crystal & space group & case & theory & remark & result & experimental value \\
\hline
LuPt & Pm-3m & - & DFT (r2SCAN) & - & shear modulus 46 GPa; Young's modulus 125 GPa & - \\
beta-Ga₂O₃ & C2/m & - & HSE06 (on a learned potential's structures, which DFT didn't relax again where its forces were small, with any size correction from that potential's own relaxations, and in HSE06's lattice) & - & migration barrier for interstitial Cu along the easiest path, by HSE06 0.18 eV & - \\
trigonal PrClF₂ & P-3m1 & - & r²SCAN+rVV10 (on a learned potential's structures, which DFT didn't relax again where its forces were small, with any size correction from that potential's own relaxations) & - & migration barrier for F by vacancies along the easiest path 0.09 eV & - \\
SrV10O15 & Cmce & - & r²SCAN+U & the magnetic order is undecided & largest atomic moment 1.73 μB; magnetisation 0.00 T; lead of parallel spins over the best other order -58 meV per magnetic atom & - \\
orthorhombic cesium tantalum telluride (Cs₃TaTe₄) & Pnma & - & r²SCAN+rVV10 & - & shear modulus 6 GPa; Young's modulus 15 GPa & - \\
tetragonal NH₄MgF₃ & I4/mcm & - & DFT (r2SCAN) & - & formation energy -1.90 eV/atom & - \\
monoclinic Nb₄Ti₂N₃Cl₅F(001) slab & Cm & - & r²SCAN+D4 & - & surface energy 0.10 J/m2 & - \\
tetragonal thallium gold indium selenide (TlAu₈In₇Se₁₆) & P-4 & - & HSEsol & - & magnetic moment 0.00 μB/atom & - \\
monoclinic Pd₃GeSi₂(100) slab & P2₁/c & - & DFT (r2SCAN) & - & surface energy 0.84 J/m2 & - \\
rhombohedral Al₂GaGe₂As₃(11-20) slab & R3m & - & DFT (r2SCAN) & on (11−20), N next to Al, H to Ge & barrier to splitting adsorbed NH3 in r2SCAN 0.93 eV; transition-state energy for splitting NH3 in r2SCAN -0.76 eV; energy of NH3's fragments side by side in r2SCAN -1.04 eV & - \\
monoclinic Mg₂Si₂AsP₃ & C2 & - & hybrid DFT (HSE06) & - & computed band gap 1.93 eV & - \\
orthorhombic Gd₂Pt intermetallic & Pnma & - & DFT (r2SCAN) & - & shear modulus 20 GPa; Young's modulus 55 GPa & - \\
Hf23Ti8MoO64 & Cm & - & hybrid DFT (HSE06) & - & computed band gap with spin-orbit coupling 2.93 eV & - \\
Sr2Pt2Al & Fdd2 & - & DFT (r2SCAN) & - & mean surface energy of the equilibrium shape 0.90 J/m²; share of the equilibrium shape on its main form of face 37 %; flatness of the equilibrium shape 1.07; elongation of the equilibrium shape 1.09; sphericity of the equilibrium shape 0.96; formation energy of a 5 nm particle -0.787 eV per atom & - \\
Ba2BiInO6 & Fm-3m & - & hybrid DFT (HSE06) & - & computed least direct gap 0.88 eV; computed band gap with spin-orbit coupling 0.90 eV & - \\
rhombohedral gallium zirconium selenide (Ga₂ZrSe₄) & R3m & (0001) face & DFT (r2SCAN) & - & work function 3.46 eV & - \\
tetragonal calcium cobalt silicide (CaCoSi) & P4/nmm & (001) face & DFT (r2SCAN) & - & work function 2.26 eV & - \\
cubic Nb₄Pt₄In₃Ga intermetallic & P-43m & - & r²SCAN+rVV10, harmonic & - & lowest optical phonon at Γ (negative if imaginary) by r2SCAN 91 cm⁻¹; highest phonon at Γ without the LO shift by r2SCAN 237 cm⁻¹; lowest phonon among the waves that double the cell (negative if imaginary) by r2SCAN 63 cm⁻¹; most imaginary phonon (negative, or 0 if there is none) by r2SCAN 0 cm⁻¹; top of the phonon spectrum by r2SCAN 239 cm⁻¹; mean phonon frequency by r2SCAN 161 cm⁻¹ & - \\
orthorhombic CsLi₃Ba₃Pt₃ intermetallic & Cmcm & - & r²SCAN+rVV10 & - & volume 33.4 Å³/atom & - \\
rhombohedral zinc iron rhodium oxide (Zn₂Fe₃RhO₈) & R-3m & gap: HSE06, wavelength: 589, thickness: 500 & r²SCAN+U & - & computed Kane energy of the transition across the least direct gap 0.08 eV & - \\
cubic Li₁₆Ca₆Pd₇ intermetallic & Fm-3m & interstitial H (Hᵢ) & DFT (r2SCAN) & - & binding energy of one added H atom 0.55 eV; volume that one added H atom takes up -6.6 Å³; change of the cell's net moment with one H atom added 0.00 μB & - \\
tetragonal copper beryllium oxide (Cu₂Be₃O₅) & I-4m2 & (101) face & r²SCAN+U & may be polar & surface energy 1.38 J/m2 & - \\
monoclinic PdCo₄Y₈Si₄H₃I₇ & Cm & - & DFT (r2SCAN) & the magnetic order is undecided & largest atomic moment 1.37 μB; magnetisation 0.03 T; size of the spin polarisation at Fermi level 70 %; lead of parallel spins over the best other order -13.1 meV per magnetic atom & - \\
Ti4Pt4AlGe3 & P-43m & - & DFT (r2SCAN) & - & density 9.54 g/cm³; energy above competing phases 35 meV/atom; cohesive energy 5.67 eV/atom; states at Fermi level 0.77 per eV per atom & - \\
monoclinic Ni₂GeSi(10-1) slab & P2₁/m & NM calculation & DFT (r2SCAN) & - & work function 4.99 eV & - \\
Nb5Au2 & I4/mmm & - & DFT (r2SCAN) & - & magnetic moment 0.00 μB/atom & - \\
monoclinic P₄O₆ & P2₁/m & - & hybrid DFT (HSE06) & - & computed least direct gap 4.88 eV & - \\
orthorhombic NiRu₃Pt₃ intermetallic & Pnma & - & DFT (r2SCAN) & the magnetic order is undecided & largest atomic moment 0.95 μB; lead of parallel spins over the best other order -3.9 meV per magnetic atom & - \\
rhombohedral CoBO₃ & R-3c & - & r²SCAN+U & - & shear modulus 162 GPa; Young's modulus 397 GPa & - \\
layered FeLiO₂ & - & - & r²SCAN+U & - & largest atomic moment 4.01 μB; magnetisation 0.00 T; lead of parallel spins over the best other order -3 meV per magnetic atom & FeLiO2 (tetragonal, I41/amd): ordered moment = 4.5 μB (for Fe, 77 K) \\
orthorhombic Ti₃Y₂O₇S₂(010) slab & Amm2 & - & DFT (r2SCAN) & - & surface energy 1.09 J/m2 & - \\
triclinic NbK₃TeS₃ & P1 & - & r²SCAN+rVV10 & - & volume 31.3 Å³/atom & - \\